First-principles data

Formula; System; Method; Remark; Transition-state imaginary frequency ν‡ (lower limit) [cm^-1]
(101) face of low cristobalite (SiO2) bearing 4.9 F atoms per nm²; etch step (*O)3SiF + CF3(g) → (*O)2SiF(CF3) + *O• (CF3• breaking the Si-O back bond, from the Si side), 1.63 nm² cell; r²SCAN+rVV10; so low a frequency is only rough; 69
Si(100)-(2×1), with one Cl on each dimer atom; etch step (*Si)2(*SiCl)SiCl + CF3(g) → (*Si)(*SiCl)SiCl(CF3) + *Si• (CF3• breaking the Si-Si back bond), 1.18 nm² cell; r²SCAN+rVV10; so low a frequency is only rough; 159
slab of GaN(10-10) with one NH2 adsorbed at each top-layer Ga site and one H at each top-layer N site; etch step *Ga + *NH + HF(g) + HF(g) → *Ga-F + *NH-H + HF(g) (HF splitting its H-F bond over Ga and NH, with a second HF as the proton's relay), 0.99 nm² cell; r²SCAN+rVV10; "other bonds change too; the saddle covers only a later part of the step; the saddle may be that of another motion; so low a frequency is only rough"; 43
uncovered AlN (10-10) crystal face; "etch step *AlCl2 + HCl(g) → *AlCl2-Cl + H (on 1 N), where Cl is shared with Al (HCl splitting its H-Cl bond; once the site has reacted with 2 HCl), 0.93 nm² cell"; r²SCAN+rVV10; "the molecule first splits at other atoms; the reference surface relaxed to a lower form; the saddle covers only a later part of the step; the site starts with other ligands than the equation's; so low a frequency is only rough"; 59